DFT results

* Al₂O₃ in non-crystalline form, reaction Al-O + H2 → Al-H + H-O of one molecule with one Al-O bond, at the barrier top, for one 1.72 Å bond chosen for a low TS, joining the attacked Al (4 O neighbours) and the leaving O (3 Al neighbours, at 127° and 148° to the bond): r2SCAN+rVV10 (remark: a learned potential made the glass; other bonds change too; the attacked bond doesn't fully break; a higher saddle may lie on the way) Bader charge on the attacked Al atom 2.48 e, Bader charge on the leaving O atom -1.51 e, q_Bader(attacking H of the molecule) -0.60 e, Bader charge on the transferred H atom 0.48 e
* amorphous Zr2Al2O7, reaction Al-O + H2O → Al-OH + H-O of one molecule with one Al-O bond, at one 2.08 Å bond picked as typical, with the attacked Al bonded to 5 O, and the leaving O to 2 Al and 2 Zr at angles of 91°, 94° and 109° to the bond, before the molecule comes: r2SCAN+rVV10 (remark: a learned potential made the glass) Bader charge on the attacked Al atom 2.49 e, Bader charge on the leaving O atom -1.51 e